First-principles data

Crystal, Symmetry, Case, Method, Result
Fe₃CoNi₈, Cmmm, -, DFT (PBEsol), length of lattice vector a 4.913 Å; lattice constant b 14.73 Å; c lattice constant 3.512 Å; D_calc 9.096 g/cm³; average nearest-neighbour interatomic distance 2.451 Å; minimum first-shell distance around Fe 2.439 Å
NiPd₂Fe, P4/mmm, ε_biax = -1% in the (001) plane, DFT (PBEsol), strain energy 2.092 meV atom⁻¹; mean in-plane stress σ∥ (positive = tensile) -2.567 GPa
BaSr4SnS6, C2/m, -, sX-LDA, calculated lowest direct band-gap energy E_dir 2.562 eV; 50th-percentile optical transition energy 5.615 eV
AlInB₈P₆Sb₄, Pm, -, hybrid DFT (HSE06), length of lattice vector a 6.153 Å; lattice constant b 3.553 Å; c lattice constant 14.95 Å; D_calc 4.622 g/cm³; average nearest-neighbour interatomic distance 2.064 Å; β angle of the conventional unit cell 97.87 °